DFT results

When Mg2YAg (F-43m) is calculated with DFT-PBEsol, the ρ(300 K) is 24.9 μΩ-cm.